Simulation summary

1. Au4In3SnSb4 in Cm, neutral In vacancy (next to 4 Au, 3 Sb and 3 Sn), 36-atom cell, from the pure elements: HSE06 (remark: doubtful: it includes the strain energy of another functional's geometry) defect formation energy 0.28 eV